Computed values

1. TaNi2Ga on O-terminated diamond(001): r2SCAN with HSE06 band edges (remark: this method failed its lab check) electron Schottky barrier 2.90 eV, hole Schottky barrier 2.39 eV
2. Pm-3m TmMg(100) on top of Fm-3m silver(100): r2SCAN+rVV10 work of separation per unit area 2.36 J m-2, minimum interfacial distance 2.70 Å, contact potential -1.20 eV
3. Pnma strontium hydride (001)/Amm2 barium titanate (100) heterojunction: r2SCAN+rVV10 with HSE06 band edges hole barrier from SrH2 into BaTiO3 2.43 eV, electron barrier from BaTiO3 into SrH2 3.13 eV
4. palladium hydride/β-Ga2O3(010) Schottky junction: r2SCAN with HSE06 band edges (remark: this method failed its lab check) electron Schottky barrier 1.37 eV, hole Schottky barrier 2.81 eV
5. dizirconium silicide/silicon(100) Schottky junction, with Y segregated at the interface: r2SCAN with HSE06 band edges (remark: this method failed its lab check) electron Schottky barrier 0.36 eV, hole Schottky barrier 0.76 eV
6. junction between GaAs0.25Sb0.75 and In0.4375Ga0.5625P0.3125Sb0.6875, strained to InAs (110): HSE06 + SOC hole barrier from GaAs0.25Sb0.75 into In0.4375Ga0.5625P0.3125Sb0.6875 0.085 eV, calculated band gap Eg of GaAs0.25Sb0.75 0.314 eV
7. amorphous La0.8Ta0.2O1.7 on InGaAs2: dielectric-dependent PBE0 (remark: a learned potential made the glass; this method failed its lab check) calculated band gap of the dielectric 5.485 eV
8. Cmc21 BaMgF4(010) on P-4m2 AlInP2(100) [zincblende (110)]: r2SCAN+rVV10 work of separation per unit area 0.93 J m-2, minimum interfacial distance 1.89 Å, interface dipole Δ -1.82 eV